Simulation summary

Ge2H12B2N2 (P21/c); BEEF-vdW; cell volume per atom: 11 Å³ per atom
CN$_{2}$NbW$_{2}$ (Amm2, no. 38), uniaxial strain ∥ [100]: -1%; MACE-MPA-0 (machine-learned potential); ΔE vs. the undeformed cell: 1.905 meV per atom; stress along the uniaxial loading direction (positive for tension): -5.888 GPa
ordered Sn$_{0.5}$Si$_{2.5}$N$_{4}$ (Pm, no. 6); PET-OMat-S (machine-learned potential); lowest zone-center optical phonon frequency (negative if imaginary): 107.0 1/cm
Ru2VO6 (P-421m); DFT-r2SCAN; cell volume per atom: 10 Å³ per atom